Simulation summary

* InGaZnO4 in the amorphous state, In atom (neighbours O at 2.15, 2.18, 2.18, 2.26 and 2.30 Å; H at 1.89 Å; nearest metal Ga at 3.02 Å; 1.89 Å from the defect) at interstitial H (charge -1; as H on metal; nearest metals In at 1.9 Å, In at 1.9 Å, Ga at 2.8 Å, Ga at 2.8 Å and Zn at 3.2 Å): HSE06 ΔSCF on r²SCAN geometries (remark: not checked against measurements; a learned potential made the glass; usually not the lowest form at this charge; includes a lasting rearrangement of the glass; without the cell's charged background, about 0.2 eV higher per unit of positive charge) In 3d XPS binding energy shift vs. the mean over In atoms in the defect-free film 0.03 eV
* dried a-SiO2 with strained, exposed Si atoms and 1.4 free OH groups per nm², surface O atom (bonded to Si, and to Si of the adsorbate; 0.9 Å below the adsorbate-free surface's top heavy atom) beside reacted SiHMe3 (split into C3H9Si (on O) and H (on Si)), coverage 0.69 per nm²: r²SCAN on r²SCAN+rVV10 geometries (remark: one small patch, and a learned potential made the glass; the surface is metastable, as it has a lower form; other products may be lower) ground-state Bader charge of O -1.63 e, atoms-in-molecules (AIM) charge on O with the core vacancy present and its charge counted -0.91 e
* clean (0001) surface of ruthenium, bis(ethylcyclopentadienyl)ruthenium adsorbed on a full inhibitor layer of butylphosphonic acid (bound by BuPO3H2 → PC4H10O3* + ½ H2; 5.7 per nm²), less one molecule per cell,, 1.57 nm² cell: transition-state theory on optB88-vdW//r²SCAN+rVV10 (remark: not checked against measurements; the reference layer relaxed to a lower form; with estimated vibrations) Ea(molecular desorption, 250 °C) in the Arrhenius rate law 0.84 eV, log10 k_des (k_des in s⁻¹) for desorption of the intact molecule at 150 °C 8.2, log10 k_des (k_des in s⁻¹) for desorption of the intact molecule at 250 °C 10.2, log10 k_des (k_des in s⁻¹) for desorption of the intact molecule at 350 °C 11.4
* 180° domain wall on (010) in polar orthorhombic (Pca21) HfO2, with the tetragonal pattern reversed and the polar layers shifted by half a cell: r2SCAN meta-GGA (remark: not checked against measurements) ΔP across the domain wall with O confined to its cation tetrahedron 104.2 μC/cm2